Compound & Symmetry & Case & Functional & Remark & Result \\
\hline
alpha-Al2O3 & - & F_O–La_Al complex, charge -1, atom: F with 2 Al at 1.81 to 2.03 Å, 4 O at 2.17 to 2.29 Å and 1 La at 2.33 Å, part of the defect & r2SCAN ΔSCF & such values missed their lab check, which had only other elements & F 1s XPS chemical shift vs. F on the O site (q = +1) -3.92 eV; initial-state term of ΔE_B(F 1s) (reference: F on the O site, defect charge +1) -3.70 eV; final-state component of the F 1s CLS (vs. F_O with q = +1) -0.22 eV \\
titanium grain boundary diffusion in fcc iridium at the Σ9 (221)[1-10] symmetric tilt GB & - & - & RPBE & the same calculation in r2SCAN missed its lab check & migration barrier of the Ti_Ir–V_Ir complex in the [1-10] direction 1.57 eV; migration barrier of the Ti_Ir–V_Ir complex in the [11-4] direction 2.05 eV; Ti interstitial/interstitialcy migration energy, [1-10] direction 0.89 eV; Ti interstitial/interstitialcy migration energy, [11-4] direction 1.87 eV \\
rhombohedral Bi2Te3 & R-3m, no. 166 & La_Bi, using elemental reference phases for the atomic chemical potentials & r2SCAN+rVV10 with HSE06 band edges & not checked against measurements & defect formation energy at mid-gap -3.46 eV; most stable charge state with the Fermi level at midgap 0.00 e \\
fluorinated monoclinic HfO2(-111), with 18.3 F per nm² & - & Co atom (bonded to 5 C and Co; one of 2 alike) of intact adsorbed dicobalt hexacarbonyl tert-butylacetylene, coverage 0.76 per nm² & r2SCAN ΔSCF on r2SCAN+rVV10 geometries & its lab check passed, but had no case like this; the surface is metastable, as it has a lower form; its calibration, in a metal, may not carry over; a bond of the surface opens; less sure, as electrons probably drifted into a level that the hole pulls down; less sure for a transition metal in a compound & Co 2p3/2 BE (vs. E_vac of the adsorbate-free surface, one-point calibration to experiment) 786.89 eV \\
AlN & - & O_N–Y_Al complex, charge 0, spin 1/2, about C1 symmetry, nucleus: Y with 4 N at 2.14 to 2.92 Å and 1 O at 2.22 Å, part of the defect, 2.99 Å from the atom with the most spin & HSE06 hybrid DFT & this charge is never the stable one; the isotropic part lacks core polarization & ⁸⁹Y HFC principal value (smallest in magnitude) -62.4 MHz; yttrium-89 principal hyperfine coupling of intermediate magnitude -64.6 MHz; ⁸⁹Y hyperfine A-tensor eigenvalue of largest magnitude -98.5 MHz \\
6-layer WSe2 slab with layer registry AbA BcB CaC AbA CaC AbA, anions in capitals & - & stacking written from the bottom layer up, anion sites capitalized & rev-vdW-DF2 & not checked against measurements & unit-cell parameter frozen at the single-layer value 3.299 Å; dipole potential step (upper vacuum relative to lower vacuum) -160.1 mV; out-of-plane 2D polarization (positive upward) -1.418 pC/m \\
H2 adsorbed on Ni/Si-terminated NiSi(111) precovered with 1.9 (EtCp) per nm² & - & 1.54 nm² cell & rev-vdW-DF2 & this method missed its lab check on clean surfaces; the clean surface's cell may differ in width & shift in adsorption energy vs. the clean surface (positive if weaker) -0.02 eV \\
Si & - & Au_Si–In_Si complex, charge -1, spin 1/2, about Cs symmetry, nucleus: Si with 4 Si at 2.36 Å, 3.82 Å from the atom with the most spin, mean of 2 alike & r2SCAN on HSE06 geometries & the isotropic part lacks core polarization & isotropic part of the ²⁹Si hyperfine tensor -25.6 MHz; ²⁹Si dipolar hyperfine coupling T (A∥ = a_iso + 2T) -3.90 MHz \\
ordered Hf0.5Zr0.5O2 & Pc, no. 7 & Al_Zr–Ta_Hf complex, polar orthorhombic phase, Hf and Zr in alternate (001) planes, charge 0, atom: Ta with 7 O at 1.93 to 2.25 Å, part of the defect & HSE06 ΔSCF on r2SCAN geometries & such values missed their lab check, which had only other elements; the frozen core may make Ta's shifts 10 to 20% too large & Ta 4f XPS chemical shift vs. Ta on the Hf site (q = +1) -0.36 eV \\
scission of surface-bound Al(CH3)2F into surface-bound Al(CH3)F and CH3 on Pt(111) & - & - & rev-vdW-DF2 & this method puts whole depositions too far uphill; a bond is so stretched that an adsorbate may be little more than its pieces & surface reaction energy ΔE, each adsorbate in its own cell -0.47 eV \\
the reaction HCOOH* → HCOO* + H* on Rh(111) precovered with 9.9 F per nm² & - & 1.01 nm² cell & optB88-vdW//rev-vdW-DF2 & not checked against measurements & surface reaction energy ΔE, each adsorbate in its own cell 0.54 eV \\
(0001) surface of β-Si3N4 covered with NH2 (6.0 nm⁻²) and NH (6.0 nm⁻²) & - & reaction N-H* + N-B(NH2)2* → (N)2B(NH2)* + NH3 (condensation; following N-H* + BCl3 → N-BCl2* + HCl and then N-BCl2* + NH3 → N-BCl(NH2)* + HCl and then N-BCl(NH2)* + NH3 → N-B(NH2)2* + HCl; the grafted B is bonded to one NH of the surface), cell area 1.50 nm² & r2SCAN+rVV10 & - & zero-point correction to the reaction energy to the separated products -0.08 eV \\
non-crystalline In–Ga–Zn oxide with [In]:[Ga]:[Zn] = 3:1:1 & - & Ga atom (bonded to 4 O at 1.82 to 1.86 Å), melt-quench model no. 6, without defects & r2SCAN meta-GGA & such values missed their lab check; a learned potential made the glass & ⁷¹Ga C_Q 18.3 MHz; EFG tensor asymmetry 0.67 \\
non-crystalline In–Ga–Zn oxide with [In]:[Ga]:[Zn] = 1:3:2 & - & O atom (bonded to 1 In, 1 Ga and 2 Zn at 1.83 to 2.16 Å), melt-quench model no. 6, without defects & r2SCAN meta-GGA & such values missed their lab check; a learned potential made the glass & ¹⁷O quadrupole coupling constant (C_Q) -2.35 MHz; EFG tensor asymmetry 0.75 \\
the reaction SiH4* → SiH3* + H* on Si-terminated NbSi2(10-12) precovered with 7.8 CH3O per nm² & - & 1.53 nm² cell & r2SCAN+rVV10//rev-vdW-DF2 & the same calculation in rev-vdW-DF2 missed its lab check on clean surfaces' barriers; the surface itself rearranges; the layer rearranges into a higher form than its reference, and a lower one may exist; no saddle was found on the path; it binds differently on the clean surface & E_top − E_top(clean surface) for the proposed reaction path, both vs. gas phase 1.23 eV \\
an O dangling bond (backed by two Hf) with added H near the interface of amorphous HfO2 on monolayer MoS2 & - & 1.2 Å into the amorphous HfO2 from interface 1 & HISS & one site in one model; shallow levels aren't counted; a lower structure may be missing & equilibrium defect charge for any Fermi-level position within the band gap of monolayer MoS2 0.00 e \\
TaC & Fm-3m, no. 225 & tensile loading in the [111] direction, uniaxial stress state & RPBE & not checked against measurements; in r2SCAN an instability sets in before the peak & engineering tensile strain at peak stress 32.5 % \\
(Zn, Zr) co-doped layered hexagonal GaN with 8.33% Zn and 8.33% Zr on the cation sites, layers held flat & - & in-plane lattice fixed to that of wurtzite (0001) at 0% biaxial strain, one Ga40Zn4Zr4N48 special quasirandom structure & GGA-PBEsol & not checked against measurements & total energy relative to the wurtzite-structure film 423.1 meV per formula unit \\
amorphous Ti60N15O25 & - & melt-quenched, atoms at rest & PBEsol + Kubo-Greenwood & the same calculation in r2SCAN missed its lab check on glasses; a learned potential made the glass & ρ(T → 0) 240 micro-ohm cm \\
(Ca, Hf) co-doped layered hexagonal AlN with 16.7% Ca and 16.7% Hf on the cation sites, layers held flat & - & in-plane lattice fixed to that of wurtzite (0001) at -2% biaxial strain, one Al32Ca8Hf8N48 special quasirandom structure & DFT-LDA & not checked against measurements & total energy relative to the wurtzite-structure film 398.5 meV per formula unit \\
CH3OH adsorbed on Ru(0001) precovered with 5.9 O per nm² & - & 1.02 nm² cell & rev-vdW-DF2 & this method missed its lab check on clean surfaces & adsorption energy E_ads (negative = bound) -1.03 eV; shift in adsorption energy vs. the clean surface (positive if weaker) -0.27 eV \\
one Pb atom on free-standing monolayer 1T-TiS2 with one S vacancy in the upper face & - & where it lands from above & r2SCAN+rVV10 & the spin state depends on the k-mesh & local magnetic moment on the Pb atom from Hirshfeld partitioning 0.09 μB; net spin magnetization 1.26 μB \\
mixed OH- and H-terminated Ge(100)-(2×1), one of each on every dimer, OH all on one side of the dimer row & - & reaction O-H* + InMe3 → O-InMe2* + CH4 (first ligand exchange), 1.28 nm² supercell & transition-state theory on r2SCAN+rVV10 & this method missed its lab check on barriers & log10 of the rate coefficient in s⁻¹ for crossing the barrier out of the adsorbed state at 400 °C 7.9 \\
amorphous InGaZnO4 slab bearing 6.9 OH per square nanometer of surface & - & band of the rock of CH3 bonded to Al (2 modes per cell) at the reacting site before the step O-AlMe(OiPr)* + H2O → O-Al(OH)(OiPr)* + CH4 (earlier: AlMe2(OiPr) monomer binds at O-H and loses Me as CH4), 1.2 nm² surface cell & r2SCAN+rVV10 & such values missed their lab check in r2SCAN+rVV10; one small patch, and a learned potential made the glass & harmonic band position averaged over modes with intensities as weights 672 cm-1; harmonic frequency with H replaced by D 548 cm-1 \\
unpassivated GaP(110) surface & - & etch step (*F)(*PH)GaF2 → the surface without it + GaF3(g) (GaF3 leaving; once the site has reacted with 3 HF), 1.25 nm² supercell & HSE06-D3(BJ)//r2SCAN+rVV10 & not checked against measurements & net reaction energy after product desorption 2.15 eV; desorption energy of the volatile product 2.10 eV \\
NbN & P-6m2, no. 187 & titanium diffusing by the vacancy mechanism, at a Nb lattice site with a paired Nb vacancy, rich limits bounded by the pure elements or by spontaneously forming vacancies, no competing compounds included & optB86b-vdW on r2SCAN geometries & the same calculation in r2SCAN missed its lab check; diffusion in real samples may be far faster & diffusion activation energy at the equilibrium vacancy concentration under Nb-rich conditions 6.53 eV; diffusion activation energy at the equilibrium vacancy concentration under N-rich conditions 3.86 eV \\
aqueous reaction Si(NH2)2(OH)-NHSiH3 + OH⁻ (Si–N scission, SiN_x cluster model) & - & 1 M etchant, 4 more waters treated explicitly, associative channel & ωB97M-V/SMD//B3LYP-D4 & this method missed its lab check & G(INT4, adduct) − G(separated reactants) at 25 °C 28.1 kJ mol⁻¹; ΔG of the fifth intermediate (adduct) vs. separated reactants at 25 °C 28.3 kJ mol⁻¹; free energy of the sixth transition state (Si-N bond breaking) relative to the isolated reactants at 25 °C 28.4 kJ mol⁻¹; ΔG_PC relative to isolated reactants (T = 25 °C) -27.4 kJ mol⁻¹ \\
interstitial O near the interfaces of the ZrO2/SiO2 stack on Si(001) & - & 0.2 Å into the amorphous SiO2 from interface 3, the second interface of SiO2 with ZrO2, bonded to 1 O + 2 Zr at charge 0, bonded to 2 Zr at charge -2 & r2SCAN meta-GGA & one site in one model; shallow levels aren't counted; the defect moves or rebonds away from this site; its depth differs with its charge & stable charge q for E_V ≤ E_F ≤ E_C of Si -2 e \\
P at the Σ9 (114)[1-10] symmetric tilt grain boundary in fcc Cu & - & one solute atom per 1.08 nm² & r2SCAN meta-GGA & not checked against measurements; the fracture surfaces are metastable & solute energy at the fracture surface, left in place after cleavage, relative to substitutional solution in bulk Cu (negative = segregates) -0.98 eV \\
interstitial O atom in the vicinity of the a-Al2O3/a-In3GaZn2O8 interface & - & 2.5 Å into the amorphous In3GaZn2O8 from interface 2, bonded to 1 Ga + 2 In + 1 Zn at charge +1, bonded to 3 In + 1 Zn at charge -2, Fermi level at the VBM of amorphous In3GaZn2O8, against O2 molecules & HSE06 hybrid DFT & one site in one model; not checked against measurements & formation energy for a defect charge of 0 1.07 eV; formation energy for a defect charge of -2 4.96 eV \\
amorphous Hf2Si2O5N2 network & - & reaction Si-O + NH3 → Si-NH2 + H-O of one molecule with one Si-O bond, at one 1.61 Å bond picked for a low product, with the attacked Si bonded to 3 O and 1 N, and the leaving O to 1 Si and 1 Hf at an angle of 97° to the bond & r2SCAN+rVV10 & this method missed its lab check on reaction energies; a learned potential made the glass; other bonds change too; the search is unsure in glasses with a metal & net reaction energy E_rxn (reference: molecule in vacuum and empty glass matrix, negative values favorable) -0.27 eV \\
CH3F* dissociation to CH3* + F* on the CoSi2(110) surface exposing both Co and Si & - & - & rev-vdW-DF2 & not checked against measurements & surface reaction energy ΔE, each adsorbate in its own cell -1.86 eV \\